{"compound": "Hf3PdNi2Al3", "space_group": "P-62m, #189", "method": "HSE12", "calculated band gap [eV]": 0.00}
{"compound": "Sr2IrO3", "space_group": "Immm, #71", "method": "HSEsol", "calculated band gap [eV]": 0.00}
{"compound": "RhAu4", "space_group": "I4/m", "system": "(100) surface, 9.5 Å film", "method": "HSEsol", "calculated band gap [eV]": 0.00}
{"compound": "(1 1 0) MgSc3In2 surface", "space_group": "P4/mmm, #123", "system": "thickness t = 5.0 Å", "method": "hybrid DFT (HSE06)", "calculated band gap [eV]": 0.00}
{"compound": "Y4BSeS2", "space_group": "Cmmm, #65", "method": "HSEsol", "calculated band gap [eV]": 0.00}
{"compound": "Rb2LiTiCl6", "space_group": "P-3m1, #164", "method": "hybrid DFT (HSE06)", "remark": "doubtful: the cells may differ in a second way, such as a distortion that only some of them made, so their differences needn't come from the stated change", "calculated band gap [eV]": 2.56}
{"compound": "(1 0 0) La6AgGa surface", "space_group": "I4/mmm, #139", "system": "thickness t = 13.3 Å", "method": "HSEsol", "calculated band gap [eV]": 0.00}
{"compound": "Si6CSn5", "space_group": "C2, #5", "method": "WC", "calculated band gap [eV]": 0.00}
{"compound": "Ag2HgSiOSe3", "space_group": "Cm", "method": "M06-SX", "calculated band gap [eV]": 1.28}
{"compound": "(1 0 0) YIr2P2 surface", "space_group": "P4/nmm, #129", "system": "thickness t = 6.1 Å", "method": "hybrid DFT (HSE06)", "calculated band gap [eV]": 0.00}
{"compound": "TiTaSn", "space_group": "I4/mmm, #139", "method": "DFT (PBEsol)", "calculated band gap [eV]": 0.00}
{"compound": "Ga2TeS", "space_group": "P-3m1, #164", "system": "ultrathin sheet, 4 ML", "method": "DFT (PBEsol)", "calculated band gap [eV]": 0.67}